| crystal | system | method | remark | lowest unoccupied level of the slab (after the step, with any gaseous product gone, relative to vacuum) [eV] |
|---|---|---|---|---|
| H-covered Si(110) | reaction CH3(g) + H* → CH4(g) (abstraction by a radical) at a surface Si atom, 1.25 nm² cell | r2SCAN+rVV10 | its k-points omit Γ, so the gap may be too wide | -3.86 |